Task: estimate the MACE-MPA-0 (machine-learned potential) result for Ba2Zn2SiPb (P-6m2).
Answer: formation energy -0.35 eV atom⁻¹

Task: estimate the TPSS result for NaZr2AsTe2 (R-3m) (remark: doubtful: it includes the strain energy of another functional's geometry).
Answer: formation energy -1.11 eV atom⁻¹

Task: estimate the SCAN+rVV10 result for MgCdZn₅S₇ (R3m) (remark: doubtful: it includes the strain energy of another functional's geometry).
Answer: formation energy -1.03 eV atom⁻¹

Q: What does HSE06 give for Lu₂Rh₂Sb (Immm) (remark: doubtful: it includes the strain energy of another functional's geometry)?
A: The formation energy is -1.09 eV atom⁻¹.

Q: What does MS-B86bl give for BaCa₄Cd (P4/mmm)?
A: The formation energy is -0.10 eV atom⁻¹.

Task: estimate the PBEsol result for Sc₂CoAl₈ (P4/mmm).
Answer: formation energy -0.49 eV atom⁻¹

Q: What does PBEsol+D3 give for CeAg₂In (Fm3̄m)?
A: The formation energy is -0.28 eV atom⁻¹.

Task: estimate the LDA result for MgZnAl (Cmcm) (remark: doubtful: it includes the strain energy of another functional's geometry).
Answer: formation energy -0.02 eV atom⁻¹

Task: estimate the PBEsol result for RhAsS (P2₁3).
Answer: formation energy -0.71 eV atom⁻¹

Q: What does HSE06 give for V₃Cu (Cmmm) (remark: doubtful: it includes the strain energy of another functional's geometry)?
A: The formation energy is 0.02 eV atom⁻¹.

Q: What does PBEsol give for LiInSe2 (R-3m)?
A: The formation energy is -0.81 eV atom⁻¹.

Task: estimate the PET-OMat-S+D3(BJ) (machine-learned potential) result for AgSiP (R3m).
Answer: formation energy -0.02 eV atom⁻¹

Q: What does PBEsol give for AgCuIn2Se4 (I-42m)?
A: The formation energy is -0.38 eV atom⁻¹.

Task: estimate the HSE06 result for Cu2In2STe3 (C2).
Answer: formation energy -0.46 eV atom⁻¹

Task: estimate the r2SCAN+rVV10 result for VAg₃ (Pm3̄m).
Answer: formation energy 0.27 eV atom⁻¹

Q: What does r2SCAN+D3(BJ) give for Si₃GeN₄ (Pm)?
A: The formation energy is -0.78 eV atom⁻¹.

Q: What does HSE06+D3(BJ) give for ZrNI (P4/nmm)?
A: The formation energy is -1.70 eV atom⁻¹.

Q: What does PBEsol give for ZrGaSi₂ (I4/mmm)?
A: The formation energy is -0.39 eV atom⁻¹.

Task: estimate the PBEsol result for Ga₃AlAsSb₃ (Pmm2).
Answer: formation energy -0.16 eV atom⁻¹

Task: estimate the LDA result for CaSeO₄ (I4₁/a).
Answer: formation energy -1.96 eV atom⁻¹
Experiment gives CaSeO4 (phase not stated) a formation enthalpy of -265.25 kcal/mol, or -1.9171 eV/atom (298 K).

Task: estimate the r2SCAN result for SrScPt₂Ga₄ (Amm2).
Answer: formation energy -0.81 eV atom⁻¹

Q: What does SCAN give for Ga3AlN3Sb (Cm) (remark: doubtful: it includes the strain energy of another functional's geometry)?
A: The formation energy is -0.25 eV atom⁻¹.

Task: estimate the r2SCAN+rVV10 result for SrLi₂S₂ (P3̄m1).
Answer: formation energy -1.93 eV atom⁻¹

Q: What does LDA give for CsScTe₂ (P6₃/mmc)?
A: The formation energy is -1.29 eV atom⁻¹.

Task: estimate the MACE-MPA-0 (machine-learned potential) result for LuSbSe (I4/mmm).
Answer: formation energy -1.18 eV atom⁻¹

Q: What does SevenNet-l3i5 (machine-learned potential) give for 2H-YCuO2 (P63/mmc)?
A: The formation energy is -2.38 eV atom⁻¹.

Q: What does AM05+SOC give for LaPtTe (P6̄m2)?
A: The formation energy is -1.11 eV atom⁻¹.

Q: What does r2SCAN+SOC give for Zr3N4 (R-3m)?
A: The formation energy is -1.76 eV atom⁻¹.

Q: What does WC give for SrNi₂As₂ (I4/mmm) (remark: doubtful: it includes the strain energy of another functional's geometry)?
A: The formation energy is -0.69 eV atom⁻¹.

Task: estimate the HSE06 result for RbK₂LaBr₆ (R3).
Answer: formation energy -2.09 eV atom⁻¹

Task: estimate the HSE06 result for HfAuCu4 (F-43m).
Answer: formation energy -0.25 eV atom⁻¹

Task: estimate the PBEsol result for KIO₃ (Pmn2₁).
Answer: formation energy -1.05 eV atom⁻¹
In the lab, KIO3 (P1) shows a formation enthalpy of -1.036 eV/atom (single crystal, 298 K).